First-principles data

When Cd2MgS3 (space group P63mc, No. 186) is calculated with PBEsol (remark: without LO-TO splitting), the ω_max(Γ) is 377 cm⁻¹.
We ran PBEsol on HgZnSSe (space group P3m1) (+3% biaxial strain in the (0001) plane) (remark: without LO-TO splitting) and found that its ω_max(Γ) is 263 cm⁻¹.
When MgCdSeS (space group Pmm2) (-2.25% biaxial strain in the (001) plane, other dimensions held) is calculated with HSE06 (remark: without LO-TO splitting), the ω_max(Γ) is 290 cm⁻¹.
We ran PBEsol on Rb2TaSCl5 (space group I4mm, No. 107) (remark: without LO-TO splitting) and found that its ω_max(Γ) is 463 cm⁻¹.
We ran PET-OMAD-S (machine-learned potential) on TiTaV2Ge2 (space group P4mm, No. 99) (remark: without LO-TO splitting) and found that its ω_max(Γ) is 319 cm⁻¹.
When ZrSn2S3Se3 (space group P3m1, No. 156) (+0.75% uniaxial strain parallel to [11-20]) is calculated with r²SCAN+D3(BJ) (remark: without LO-TO splitting), the ω_max(Γ) is 331 cm⁻¹.
When Cd5S4Se (space group R3m) (at 2 GPa) is calculated with r2SCAN (remark: without LO-TO splitting), the ω_max(Γ) is 306 cm⁻¹.
We ran HISS on Ag2CdSnS3Se (space group Cm, No. 8) (remark: without LO-TO splitting) and found that its ω_max(Γ) is 354 cm⁻¹.
When Sr2ThAg2S5 (space group C2/m, No. 12) is calculated with SG4 (remark: without LO-TO splitting), the ω_max(Γ) is 306 cm⁻¹.
We ran r2SCAN on Ca3Y (space group Pm-3m, No. 221) (remark: without LO-TO splitting) and found that its ω_max(Γ) is 179 cm⁻¹.
When GaAl4AsSb4 (space group R3m) is calculated with r2SCAN (remark: without LO-TO splitting), the ω_max(Γ) is 359 cm⁻¹.
When Ga2NP (space group P-4m2) is calculated with PBEsol+D4 (remark: without LO-TO splitting), the ω_max(Γ) is 545 cm⁻¹.
When Sr4SnTe5 (space group I4/mmm, No. 139) (+1.5% uniaxial strain parallel to [001]) is calculated with PBEsol (remark: without LO-TO splitting), the ω_max(Γ) is 132 cm⁻¹.
We ran r2SCAN on NbCoSi (space group F-43m, No. 216) (remark: without LO-TO splitting) and found that its ω_max(Γ) is 336 cm⁻¹.
We ran PBEsol on NaAg3HfS4 (space group P-43m, No. 215) (under +3.38% shear between [001] and [110]) (remark: without LO-TO splitting) and found that its ω_max(Γ) is 371 cm⁻¹.
We ran r2SCAN on K2LuGaO4 (space group P2/m, No. 10) (constrained to the K2LuInO4 lattice) (remark: without LO-TO splitting) and found that its ω_max(Γ) is 516 cm⁻¹.
We ran SG4 on In2GeTe (space group I-42d) (-0.8% biaxial strain in the (001) plane) (remark: without LO-TO splitting) and found that its ω_max(Γ) is 243 cm⁻¹.
When 1T-PdTe2 (-2.25% uniaxial deformation along [0001], cell otherwise fixed) is calculated with AM05 (remark: without LO-TO splitting), the ω_max(Γ) is 183 cm⁻¹.
When Sr2HgO3 (space group R-3m, No. 166) is calculated with PET-OMat-S+D3(BJ) (machine-learned potential) (remark: without LO-TO splitting), the ω_max(Γ) is 648 cm⁻¹.
When ScAgIn2 (space group Fm-3m, No. 225) is calculated with HSE03 (remark: without LO-TO splitting), the ω_max(Γ) is 186 cm⁻¹.
We ran r²SCAN+D3(BJ) on AcHgO6I (space group P312) (+3% biaxial strain in the (0001) plane) (remark: without LO-TO splitting) and found that its ω_max(Γ) is 694 cm⁻¹.
When Cu2HgTiS4 (space group I-42m) is calculated with PET-MAD-S 1.6 (machine-learned potential) (remark: without LO-TO splitting), the ω_max(Γ) is 396 cm⁻¹.
When LaCuOS (space group P4/nmm) is calculated with r2SCAN (remark: without LO-TO splitting), the ω_max(Γ) is 469 cm⁻¹.
When Cs2SiCl5Br (space group I4mm) is calculated with r2SCAN (remark: without LO-TO splitting), the ω_max(Γ) is 400 cm⁻¹.
We ran PBEsol on HfO2 (space group Pbcn, No. 60) (remark: without LO-TO splitting) and found that its ω_max(Γ) is 773 cm⁻¹. In experiments on HfO2 (monoclinic, P21/c), the highest zone-centre phonon is 774 cm⁻¹ (highest Raman-active mode, Raman spectroscopy).
When ordered Cd0.5Hg0.5S0.75Se0.25 (space group Pmm2, No. 25) is calculated with Stillinger-Weber (force field) (remark: without LO-TO splitting), the ω_max(Γ) is 364 cm⁻¹.
When MnNi2Ga (space group Fm-3m, No. 225) is calculated with PET-OMat-S (machine-learned potential) (remark: without LO-TO splitting), the ω_max(Γ) is 249 cm⁻¹.
When GeBi4Te7 (space group P-3m1, No. 164) (under biaxial strain of -3% in the (0001) plane, other dimensions fixed) is calculated with GFN1-xTB (tight binding) (remark: without LO-TO splitting), the ω_max(Γ) is 206 cm⁻¹.
We ran rVV10 on Sn3MgO4 (space group Amm2, No. 38) (remark: without LO-TO splitting) and found that its ω_max(Γ) is 547 cm⁻¹.
When ordered Zr0.5Ti0.5Zn2 (space group F-43m, No. 216) is calculated with HSE06 (remark: without LO-TO splitting), the ω_max(Γ) is 289 cm⁻¹.
When ordered Hg0.25Zn0.75S0.25Te0.75 (space group R3m, No. 160) is calculated with PBEsol (remark: without LO-TO splitting), the ω_max(Γ) is 302 cm⁻¹.
When LaAuZn2Sn (space group I4mm, No. 107) is calculated with HSE06 (remark: without LO-TO splitting), the ω_max(Γ) is 174 cm⁻¹.